First-principles data

Within rev-vdW-DF2, monoclinic Sn3ZnO4 (Cm) is found to have a formation energy of -1.3 eV/atom.
orthorhombic CaSrSn2O6 (Amm2) was studied in RPBE (remark: doubtful: it includes the strain energy of another functional's geometry), where its formation energy equals -1.9 eV/atom.
Within PET-MAD-S 1.6 (machine-learned potential), orthorhombic TiGe2 (Cmcm) is found to have a formation energy of -0.4 eV/atom.
hexagonal Al4SeS3 (P-6m2) was studied in PBE+D3(BJ), where its formation energy equals -0.9 eV/atom.
monoclinic GeSiO4 (C2) was studied in SevenNet-0+D3(BJ) (machine-learned potential), where its formation energy equals -2.2 eV/atom.
Within PBE, rhombohedral Sr3Te2O9 (R-3c) (remark: doubtful: it includes the strain energy of another functional's geometry) is found to have a formation energy of -1.7 eV/atom.
RbAgBrI (R3m) was studied in PBE, where its formation energy equals -1.0 eV/atom.
InGa2PSb2 (I-4m2) was studied in MACE-MPA-0 (machine-learned potential), where its formation energy equals -0.2 eV/atom.